{"formula": "WN2", "sg": "P-6m2", "case": "(0001) surface", "xc": "DFT (r2SCAN)", "surface energy [J/m²]": 1.63}
{"formula": "NiPd2Zn", "sg": "Fm-3m", "xc": "DFT (r2SCAN)", "volume [Å³ per atom]": 13.4}
{"formula": "Lu2V3Ge4", "sg": "Pnma", "xc": "DFT (r2SCAN)", "volume [Å³ per atom]": 16.9}
{"formula": "C8Si7Ti", "sg": "P3m1", "case": "(21-30) slab", "xc": "DFT (r2SCAN)", "surface energy [J/m²]": 2.49}
{"formula": "Fe2HNi4", "sg": "Cmmm", "xc": "DFT (r2SCAN)", "magnetic moment [μB per atom]": 1.21}
{"formula": "CuNiS4Y", "sg": "P2/m", "xc": "r²SCAN+rVV10", "magnetic moment [μB per atom]": 0.00}
{"formula": "tugarinovite (molybdenum(IV) oxide)", "xc": "DFT (r2SCAN)", "magnetic moment [μB per atom]": 0.00}
{"formula": "manganese(II) carbodiimide", "sg": "R-3m", "case": "(11-20) slab", "xc": "DFT (r2SCAN)", "surface energy [J/m²]": 0.58}
{"formula": "NbS4V", "sg": "Pmma", "xc": "r²SCAN+rVV10", "volume [Å³ per atom]": 18.9}
{"formula": "CoNi7", "sg": "Fm-3m", "xc": "DFT (r2SCAN)", "magnetic moment [μB per atom]": 0.86}
{"formula": "MgMnSe6Ta2", "sg": "P1", "xc": "r²SCAN+rVV10", "remark": "the magnetic order is undecided", "largest atomic moment [μB]": 4.38, "magnetisation [T]": 0.10, "size of the spin polarisation at Fermi level [%]": 4, "lead of parallel spins over the best other order [meV per magnetic atom]": -12}
{"formula": "germanium disulphide", "sg": "P3_121", "case": "(10-10) slab", "xc": "DFT (r2SCAN)", "surface energy [J/m²]": 0.36}